Computed values

- CaZnP [C2/m]: DFT (PBEsol) (remark: doubtful: two programs disagree under PBEsol) hole mass (harmonic mean over directions) 1.084 m_e
- CaLaCoCu [Amm2]: DFT (PBEsol) (remark: without LO-TO splitting) highest zone-center phonon 194 cm-1